{"compound": "Zn substituting for Si at the (112)[1-10] symmetric tilt grain boundary in C11b MoSi2", "system": "2.44 solute atoms per nm²", "method": "r²SCAN", "minimum Zn-Si internuclear distance [Å]": 2.24, "minimum Zn-Mo internuclear distance [Å]": 2.54, "q_Bader(Zn solute) [e]": -0.07, "change in grain boundary normal expansion with respect to the clean boundary [Å]": 0.01}